the gas-phase dissociation Ni(O)H⁻ → NiH⁻ + O by ωB97M-V//ωB97X-D3(BJ) (remark: not checked against measurements; a ground state's spin is unsure) → dissociation energy at 0 K 5.18 eV
TiO2 (anatase, 8 f.u.) with Al on 1 of the Ti sites and Cl on 1 of the O sites, lowest-energy configuration found, zero stress, space group P1, axes of the ideal anatase cell with a ≤ b by r2SCAN+rVV10 (remark: this method missed its lab check; the cell is polar, so this may be a frozen ferroelectric's response) → soft-mode frequency along a 295 cm-1, soft-mode frequency along b 75 cm-1, soft-mode frequency along c 354 cm-1, soft-mode share of the ionic permittivity along a 0.36, soft-mode share of the ionic permittivity along b 0.16, soft-mode share of the ionic permittivity along c 0.14
WSi2 (I4/mmm), C11b structure, uniaxial [100] tension superimposed on a constant hydrostatic tensile stress of 2 GPa, other stress components relaxed, stress and strain relative to the hydrostatic state by r²SCAN (remark: past the first instability in r2SCAN) → volume change (at 15% tensile strain) 9.5 %, volume change (at 15.6% tensile strain) 9.7 %, volume change (at 16.2% tensile strain) 9.9 %, volume change (at 16.9% tensile strain) 9.9 %, volume change (at 17.5% tensile strain) 9.8 %
gaseous MoH(CO)5, name: pentacarbonylhydridomolybdenum by r2SCAN-D4//ωB97X-D3(BJ) (remark: not checked against measurements) → vertical ionization energy 8.46 eV, adiabatic ionization energy 7.47 eV, vertical electron affinity 2.77 eV, adiabatic electron affinity 3.31 eV, anion vertical detachment energy 3.70 eV
Ir_2 on clean tetragonal W2N(001) (β-Mo2N structure), minimum-energy geometry found, adsorbate–surface reaction allowed by GGA-PBEsol (remark: it reacts with the surface, and a lower structure may well be missing; the surface is metastable, as it has a lower form) → shortest Ir-Ir distance within the cluster 2.61 Å, shortest distance to a surface W atom 2.48 Å, net Bader charge on the cluster -1.90 e, net Hirshfeld spin moment on the cluster 0.0 μB, adhesion energy against the free cluster frozen in this shape (positive if bound) 12.75 eV
dissociative electron attachment to gas-phase Ta(NH2)2 forming NH2⁻ and Ta(NH2) by B2GP-PLYP-D3(BJ)//ωB97X-D3(BJ) (remark: not checked against measurements; spin-contaminated) → thermochemical threshold energy at 0 K 3.81 eV
amorphous Si3N4 slab with NH2 and NH densities of 4.3 and 4.3 nm⁻² bearing the N-WF5* species left when WF6 reacts with N-H* and gives off HF, reaction WF5* + H2 → WHF4* + HF, surface cell area 1.16 nm², p = 10 Pa by transition-state theory on HSE06-D3(BJ)//r2SCAN+rVV10 (remark: not checked against measurements; its edge-sharing tetrahedra may be unusually reactive; one patch of a glass that a learned potential made; the adsorbed product is no minimum; the precursor's own reaction is doubtful; the products lie above the transition state; the slab has a lower form) → log10 of the net rate per site in s⁻¹, ignoring competing reactions (150 °C) -10.6, log10 of the net rate per site in s⁻¹, ignoring competing reactions (250 °C) -7.7, log10 of the net rate per site in s⁻¹, ignoring competing reactions (350 °C) -5.9, log10 of the net rate per site in s⁻¹, ignoring competing reactions (450 °C) -4.8
clean (0001) surface of ruthenium, reaction [C2H3O2]* + Ru(dmpd)2 → dmpd* + [C2H3O2]Ru(dmpd)* (Ru(dmpd)2 = bis(2,4-dimethylpentadienyl)ruthenium) at a full inhibitor layer of acetic acid (bound by AcOH → C2H3O2* + ½ H2; 7.6 per nm²), less one molecule per cell,, surface cell area 1.57 nm², p = 10 Pa by transition-state theory on rev-vdW-DF2//r2SCAN+rVV10 (remark: not checked against measurements; from a constrained structure, not a true saddle; with estimated vibrations) → log10 of the rate constant of the reaction from the adsorbed state in s⁻¹ (250 °C) -39.6
MnP-type NiSi (Pnma), Nb on Ni's site next to a vacancy of Ni, in the lowest form on its migration path by GGA-PBEsol (remark: a rival form or path lies close; not checked against measurements) → relaxation volume 5.7 Å³
gaseous LaCp2(nPr) by PBE0-D3(BJ) → shortest La-C distance (centre to ligand) 2.491 Å, longest La-C distance (centre to ligand) 2.819 Å, intrinsic atomic orbital charge on the central La 1.13 e, Bader charge on the central La 1.86 e
amorphous SiN:H containing 20 at.% hydrogen (modeled as Si44N62H26), reaction Si-H + NH3 → Si-NH2 + H2 of one molecule with one Si-H bond, at one 1.48 Å bond selected for a low transition-state energy, attacked Si coordinated by H (1.48 Å) and three N (1.72, 1.73 and 1.75 Å), leaving H by 1 Si by PBE0-D3(BJ) on r2SCAN+rVV10 geometries (remark: not checked against measurements; the glass is a bond-switching model) → energy of the molecule beside the bond before it reacts (relative to the free gas and the empty glass) 0.22 eV
a-In–Ga–Zn–O with cation ratio In:Ga:Zn = 1:1:2, O atom (neighbours Zn at 1.84 Å (which has 4 O), Zn at 1.98 Å (4 O), Zn at 2.03 Å (4 O), In at 2.24 Å (5 O); 2.6 Å from the defect) at an O vacancy holding two H (charge 0; as two H on metals; the missing O was bonded to 2 In and 2 Zn; nearest metals Zn at 2.1 Å, Zn at 2.2 Å, In at 2.2 Å, In at 2.5 Å and Zn at 3.5 Å) by r²SCAN (remark: not checked against measurements; a learned potential made the glass; with the core hole its sign may differ) → initial-state O 1s binding-energy shift (relative to its element's mean in the defect-free film) -0.31 eV, initial-state O 1s binding-energy shift (relative to the same atom without the defect) -0.33 eV
cuprite (Cu2O), B on Cu's site by HSE (remark: spin-orbit coupling matters here, and is left out; a charge may not be stable) → transition level above valence band (+2/+1) 0.09 eV, transition level below conduction band (+2/+1) 1.94 eV
Si-I, As(Si)-Ga(Si), charge 0, atom: As with 3 Si at 2.40 Å and 1 Ga at 2.49 Å, part of the defect by PBEsol ΔSCF on r2SCAN geometries (remark: such values missed their lab check; one k-point can split like atoms by about 0.3 eV) → core-level As 3d binding-energy shift (relative to As on Si's site at charge +1) -0.62 eV
a 3-layer stack of MoSe2 in AbA BcB AbA stacking, sites lettered from the bottom, anions in capitals, in an applied vertical field D/ε0, positive upward, atoms held fixed, steps are vacuum above minus below, without the applied field's own drop by rev-vdW-DF2 (remark: not checked against measurements) → electrostatic potential step at 2 V/nm 3410.9 mV
Cu (Fm-3m), pair of substitutional titanium (replacing copper) and interstitial oxygen atoms, supercell of 108 sites, pair distance 1.82 Å, 4 shared host neighbours, O with 5 neighbouring Cu by PBEsol on rescaled r2SCAN geometries (remark: not checked against measurements) → binding energy (positive if they attract) 1.311 eV
N-doped 3C-SiC (F-43m, 7.6×10²⁰ cm⁻³, 1.56% of C sites substituted), without spin-orbit coupling, periodic arrangement of neutral dopant atoms, undoped bulk r2SCAN cell dimensions by r²SCAN (remark: not checked against measurements) → dopant scattering potential for electrons (rms matrix element times cell volume, between states 1.44 Å⁻¹ apart and 0.00 eV from the band edge) 51 eV Å³
one Rh adatom on Rh(111) with substitutional Pd at x = 0.25 in the first atomic layer by RPBE (remark: the same calculation in r2SCAN+rVV10 missed its lab check on metal adatoms; functionals disagree on its spin; the added element's arrangement is assumed) → adsorption energy from the free atom (negative if bound) -3.688 eV
RuAl (Pm-3m), (4 3 -1) facet, off-cut from (110), not reconstructed by LDA on rescaled PBEsol geometries (remark: not checked against measurements) → surface energy 2.85 J/m2
SiI4 adsorbed on hydroxylated monoclinic HfO2(-111), with 2.3 terminal OH and 2.3 bridging OH per nm², coverage 0.76 per nm², intact by HSE06-D3//r2SCAN+rVV10 (remark: not checked against measurements; partly dissociated, with a bond stretched by over 18%; at best metastable, as a reacted form is lower in r2SCAN+rVV10) → adsorption energy (negative if bound) -1.84 eV
amorphous Ga-Zn-O with Ga:Zn = 5:1, Ga atom (bonded to 4 O; 3.47 Å from the defect) at an O vacancy holding one H (charge -1; as H on metal; the missing O was bonded to 3 Ga; nearest metals Ga at 1.5 Å, Ga at 1.7 Å, Ga at 1.9 Å, Ga at 3.3 Å and Ga at 3.5 Å) by LAK on r2SCAN geometries (remark: such values missed their lab check; a learned potential made the glass; metals trap two of the electrons, and in HSE06 such forms are almost never as stable as charge +1) → quadrupole coupling C_Q of ⁷¹Ga -18.5 MHz
the coincidence interface of C54 TiSi2(001) with bcc Ta(110), matched at 6:15 surface cells, rotated by 10.7°, Ta strained by 1.6% and 0.2%, with a the shortest axis and c the longest by r²SCAN (remark: not checked against measurements; an idealized interface; its electronic or magnetic state is unsure) → work of cleaving inside the TiSi2, leaving its interfacial layer attached 2.99 J/m²
a-In–Ga–Zn–O with cation ratio In:Ga:Zn = 2:1:3, Zn atom (bonded to 4 O; 3.48 Å from the defect) (the lower in coupling of 2 such) at an O vacancy (charge 0; the missing O was bonded to 2 In and 1 Zn; nearest metals Zn at 1.7 Å, In at 1.9 Å, In at 2.1 Å, In at 3.3 Å and Zn at 3.5 Å) by r²SCAN (remark: such values missed their lab check; a learned potential made the glass; it may ionize in a larger cell) → quadrupole coupling C_Q of ⁶⁷Zn -14.7 MHz, field-gradient asymmetry η 0.61
the first transition state in the aqueous cleavage of the Si-H bond of Si(OH)-H on an edge of a ten-atom cage cut from silicon and capped with H, as on a (100) face (a cluster model of silicon) by HF2⁻, 3 further explicit waters, etchant at 1 mol/L, associative path; at this point: Si-F forms and 2 H transfers by B3LYP-D4/C-PCM → Si-H distance (bond to the leaving group) 1.523 Å, magnitude of the imaginary frequency 133 cm-1, Si-F distance (forming bond) 2.188 Å, angle between the forming bond and the bond to the leaving group 177 degrees